Calculated properties

Crystal, Space group, Method, Theoretical bandgap energy [eV]
Nb2WReS8, "Pm, No. 6", GFN1-xTB (tight binding), 0.00